Calculated properties

crystal  space group  system  method  mean atomic volume [Å^3/atom]
Zn4MgO5  Cm, No. 8  -1% equibiaxial strain in (100)  rigid-ion Morse (force field)  11.7
Zn5MgO6  Cm, No. 8  -  rigid-ion Morse (force field)  11.7